Calculated properties

TASK predicts that interstitial-type H defect near the boundary of non-crystalline HfO2 on non-crystalline InGaZnO4 (z = 1.9 Å into a-InGaZnO4 (z = 0 at interface 1), nearest bonded atoms 1 O at q = +1 and 1 O at q = -1) (remark: one site in one model; shallow levels aren't counted; its depth differs with its charge) has a stable charge q between the valence and conduction band edges of a-InGaZnO4 of 1 e. HISS predicts that an O vacancy with added 2 F near the interface of amorphous Al2O3 on amorphous InGaZnO4 (2.0 Å into the amorphous Al2O3 from interface 2) (remark: one site in one model; shallow levels aren't counted) has a stable charge q between the valence and conduction band edges of a-InGaZnO4 of 0.00 e. r2SCAN predicts that an O vacancy with 2 added F near the a-SiO2/a-InGaZnO4 interface (model 2) (at a depth of 2.3 Å in amorphous InGaZnO4 from interface 1) (remark: one site in one model; shallow levels aren't counted) has a stable charge q between the valence and conduction band edges of a-InGaZnO4 of 0.00 e.